Simulation summary

formula	space group	theory	bulk modulus [GPa]
rhombohedral Ca1 Hf1 La2 O6	R3	PBEsol	114
cubic Ir1 Sc1 Sn1	F$\bar{4}$3m	PBEsol	128
orthorhombic Mg4 Pb1 Se5	Imm2	PET-OMat-S+D3(BJ) (machine-learned potential)	38
BaCuAl6	P4/mmm	PBEsol	68
hexagonal Au2 Ga2 Hf1 Sr1	P$\bar{6}$m2	PET-OMat-S (machine-learned potential)	73
tetragonal Ag1 Pd2 Sc1	P4/mmm	HSE06	135
AlBPSb	P3m1	PBEsol	91
orthorhombic Ga5 Sb3 Se3	Pmm2	PET-OMAD-S (machine-learned potential)	32
monoclinic ordered In$_{0.25}$Ga$_{0.75}$P$_{0.25}$Sb$_{0.75}$	Cm	MACE-MPA-0 (machine-learned potential)	40
trigonal As1 Hg1 Sb1	P3m1	rev-vdW-DF2	24
tetragonal Cd2 Mg3 Rh1	P4/mmm	PET-OMAD-S (machine-learned potential)	66
Ag5Cu	P4/mmm	PBEsol	125